amorphous HfO2 with 6.7×10¹⁴ OH/cm², reaction [C4H4N]* + HfCl4 → Cl* + [C4H4N]HfCl3 at a full inhibitor layer of pyrrole (bound by pyrrole + OH* → C4H4N* + H2O; 3.3 per nm²), less one molecule per cell,, 1.19 nm² surface unit cell
functional: r2SCAN+rVV10
remark: not checked against measurements; in the adsorbed product the ligand only bridges to the surface; one patch of a glass that a learned potential made
ΔE, separated reactants → adsorbed products: -1.10 eV

amorphous Si3N4 with 4.3×10¹⁴ cm⁻² NH2 and 4.3×10¹⁴ cm⁻² NH, reaction [C6H5S]* + HfCl4 → Cl* + [C6H5S]HfCl3 at a full inhibitor layer of benzenethiol (bound by PhSH + NH2* → C6H5S* + NH3; 3.4 per nm²), less one molecule per cell,, 1.16 nm² surface unit cell
functional: HSE06-D3(BJ)//r2SCAN+rVV10
remark: not checked against measurements; its edge-sharing tetrahedra may be unusually reactive; one patch of a glass that a learned potential made; the slab has a lower form
ΔE, separated reactants → adsorbed products: -0.97 eV
E(separated products) − E(separated reactants): 0.76 eV